First-principles data

- monoclinic barium strontium hafnium oxide BaSrHf3O8 in Cm: PBEsol softest optical mode frequency at q = 0 (negative if unstable) 84.12 cm-1, relative permittivity ε_r (electronic contribution, averaged over directions) 3.893, directionally averaged long-wavelength refractive index 1.973
- tetragonal V4W intermetallic in I4/m: PET-OMat-S (machine-learned potential) softest optical mode frequency at q = 0 (negative if unstable) 157.0 cm-1
- Pd2AuZn3 in P4/mmm, at 5 GPa: PBEsol softest optical mode frequency at q = 0 (negative if unstable) 68.22 cm-1
- monoclinic K3RbGe2As4 in Cm, uniaxially strained by -1% along [100]: PBEsol softest optical mode frequency at q = 0 (negative if unstable) 55.94 cm-1
- tetragonal CaTi2Ga4 intermetallic in I4/mmm: PBEsol softest optical mode frequency at q = 0 (negative if unstable) 114.5 cm-1, phonon contribution to the basal-plane electrical resistivity at room temperature 54.71 μΩ-cm, phonon-limited resistivity along the c axis at room temperature 24.36 μΩ-cm, electron-phonon mass enhancement parameter λ 0.528, mean free path of electrons at room temperature 3.870 nm
- MnCuF6 in R-3, on the lattice of MnAgF6: PBEsol softest optical mode frequency at q = 0 (negative if unstable) 80.80 cm-1
- tetragonal hafnium aluminum selenide HfAlSe in P4/nmm: HSE06 softest optical mode frequency at q = 0 (negative if unstable) 86.03 cm-1
- orthorhombic W2Ru intermetallic in Cmmm: HSE06 softest optical mode frequency at q = 0 (negative if unstable) -70.99 cm-1
- monoclinic In2Pb intermetallic in C2/m: LDA softest optical mode frequency at q = 0 (negative if unstable) 36.61 cm-1
- SbSeI in P63mc: rev-vdW-DF2 softest optical mode frequency at q = 0 (negative if unstable) 19.63 cm-1, lattice thermal conductivity perpendicular to the c axis at room temperature 2.617 W/m·K
- orthorhombic Zn4SSe2Te in Pmm2, +2.4% shear, axes [100] and [010]: PET-MAD-S 1.6 (machine-learned potential) softest optical mode frequency at q = 0 (negative if unstable) 55.58 cm-1
- AgTlGeCl6 in P312: BLYP softest optical mode frequency at q = 0 (negative if unstable) 12.58 cm-1